{"formula": "bare Cu(111) slab", "case": "surface Cu atom (bonded to 9 Cu, and to O of the adsorbate; 0.1 Å above the adsorbate-free surface's top heavy atom; one of 2 alike) beside reacted SO2Cl2 (split into O2S (on Cu) and 2 × Cl (on Cu)), surface coverage 1.14 nm⁻²", "xc": "RPBE ΔSCF on r2SCAN+rVV10 geometries", "remark": "its lab check passed, but had no case like this; other products may be lower", "Cu 2p3/2 core-level binding energy relative to E_F (calibrated against one experimental peak) [eV]": 932.54, "copper 2p3/2 core-electron binding energy shift (ΔCEBE) from the same level in the substrate [eV]": -0.27}
{"formula": "amorphous In-Ga-Zn oxide (In:Ga:Zn = 3:1:2)", "case": "In atom (neighbours O at 2.08, 2.13, 2.27, 2.29 and 2.32 Å; H at 1.95 Å; nearest metal Zn at 3.18 Å; 1.95 Å from the defect) at an O vacancy holding one H (charge +1; as H on metal; the missing O was bonded to 4 In; nearest metals In at 2.1 Å, In at 2.3 Å, In at 2.3 Å, In at 2.5 Å and Ga at 3.5 Å)", "xc": "r2SCAN meta-GGA", "remark": "such values missed their lab check, which had only other elements; a learned potential made the glass", "¹¹⁵In NMR quadrupolar coupling parameter C_Q [MHz]": 256, "quadrupolar asymmetry parameter η_Q": 0.70}
{"formula": "the aqueous cleavage of the Si-Si bond of Si(BH3⁻)(SiH3)(OH)-SiH3 (a cluster model of silicon with boron) by water", "case": "3 further explicit waters, in pure water, direct path with no adduct", "xc": "PBE0-D3(BJ)/SMD//B3LYP-D4", "remark": "this method missed its lab check", "relative Gibbs energy of the pre-reactive complex (25 °C, separated reactants as zero) [kJ/mol]": 12.3, "relative Gibbs free energy of TS1 (Si-O bond making, Si-Si bond breaking, 25 °C, separated reactants = 0) [kJ/mol]": 114.2, "intermediate free energy referenced to the free reactants (bond broken, entering group bonded to the centre, 25 °C) [kJ/mol]": 92.7, "Gibbs energy ΔG of the post-reactive complex relative to the reactants at infinite separation (25 °C) [kJ/mol]": -57.0}
{"formula": "B at the coherent interface of Ir(111) with Ru(0001)", "case": "one solute atom per 0.77 nm², matched at 1:1 surface cells, rotated by 0°, Ru strained by 0.5% and 0.5%", "xc": "r2SCAN meta-GGA", "remark": "this method missed its lab check; an idealized interface, with no sites tried inside the Ru; the conductor would break within itself first", "ΔW_sep per solute atom (Rice-Wang), solute on the Ir fracture surface, negative for embrittlement [eV]": -1.11, "W_sep(segregated) − W_sep(clean), solute on the Ir free surface [J m⁻²]": -0.23}
{"formula": "4H-polytype SiC, (0001) surface with bilayer steps, remaining dangling bonds terminated by H", "case": "reaction PH2* → PH* + H* (decomposition of an adsorbed fragment; the group's H moves to a surface C atom that is two bonds from its site) at two neighbouring atoms of a step's edge (C-PH2 and bare C), surface supercell of 2.62 nm²", "xc": "RPBE//r2SCAN+rVV10", "remark": "r2SCAN+rVV10 missed its lab check on barriers", "activation energy relative to the initial point of the path [eV]": 0.49, "backward reaction barrier [eV]": 1.49}
{"formula": "GeCl4 on OH/H-terminated Si(100)-(2×1), one of each per dimer, with the OH groups all on one side of the dimer row", "case": "molecular adsorbate, areal density 0.85 nm⁻²", "xc": "r2SCAN+rVV10", "remark": "the clean slab may have lower forms; at best metastable, as a reacted form is lower in r2SCAN+rVV10", "E_def(surface) [eV]": 0.01, "adsorbate distortion energy [eV]": 0.01, "interaction energy of the strained adsorbate and surface in the distortion/interaction analysis [eV]": -0.41, "nonlocal vdW term of the adsorption energy [eV]": -0.25, "zero-point energy change upon adsorption (ΔZPE) [eV]": 0.01, "highest harmonic vibrational frequency of the adsorbate [cm^-1]": 455}
{"formula": "amorphous InGaZnO4 of low density (4.75 g/cm³)", "case": "In atom (bonded to 5 O; 3.58 Å from the defect) at an O vacancy (charge +2; the missing O was bonded to 1 In, 1 Ga and 1 Zn; nearest metals Zn at 2.3 Å, In at 3.3 Å, Ga at 3.3 Å and In at 3.6 Å)", "xc": "HSE06 on r2SCAN geometries", "remark": "such values missed their lab check, which had only other elements; a learned potential made the glass", "¹¹⁵In NMR quadrupolar coupling parameter C_Q [MHz]": 134}
{"formula": "[Zn(CHO2)(H2O)5]+ in aqueous media", "case": "octahedral, singlet, ligand bound by 1 carboxyl O; ligand, in any protonation state: formate", "xc": "ωB97M-V/SMD//B3LYP-D4 with no outer waters", "Zn–O(carboxy) WBI": 0.15, "WBI_min(Zn–OH2)": 0.10, "maximum Zn–OH₂ Wiberg bond index": 0.12}